Simulation summary

a free-standing (001) film of 6 cation layers cut from monoclinic (P21/c) ZrO2, 2×1 cell, bare, doped with 2 Ga for Zr and 1 O vacancy per 54 Å² cell, dopants in the second cation layer by r2SCAN on r2SCAN+rVV10 geometries (remark: the same calculation in r2SCAN+rVV10 missed its lab check; the doped film is only metastable; the doped film is only metastable with the dopants in the middle) → energy change on moving Ga from the film's middle to the site, negative if favorable -0.305 eV per Ga
free-standing wurtzite (P6_3mc) ZnO(0001) slab with 7 cation layers, 2×2 cell, with 2 × (OH⁻ added on the positive face and H⁺ added on the negative face), doped with 1 Ga for Zn and 1 N for O per 36 Å² cell, dopants in the outermost cation layer at the polarization's negative face by r2SCAN on r2SCAN+rVV10 geometries (remark: the same calculation in r2SCAN+rVV10 missed its lab check) → energy change on moving Ga from the film's middle to the site, negative if favorable -1.285 eV per Ga
a free-standing (0001) film of 7 cation layers cut from wurtzite (P63mc) AlN, 2×2 cell, with 3 × (OH⁻ added on the positive face and H⁺ added on the negative face), doped with 1 Ga for Al per 33 Å² cell, dopants in the outermost cation layer at the polarization's positive face by PBEsol on r2SCAN+rVV10 geometries (remark: the same calculation in r2SCAN+rVV10 missed its lab check) → energy change on moving Ga from the film's middle to the site, negative if favorable 0.040 eV per Ga